When the initial uptake of (cyclopentadienyl)tris(dimethylamido)hafnium after the inhibitor acetic acid (100 Pa; a layer with a one-molecule gap in each cell wherever it stays) on Cu(111) (clean) vs. a-SiO2 (4.1 OH nm⁻²) (under 10 Pa of precursor) is calculated with transition-state theory on optB88-vdW//r2SCAN+rVV10 (no better than guessing on published processes) (remark: r2SCAN+rVV10 missed its lab check on sticking probabilities; first steps on ideal surfaces, not a film's selectivity; one patch of a glass that a learned potential made; the slab has a lower form; this approach missed its lab check on selectivity; uptake on Cu(111) is rough; uptake on SiO2 is rough), the log10 of the uptake rate on Cu(111) over that on SiO2 (150 °C) is -8.0.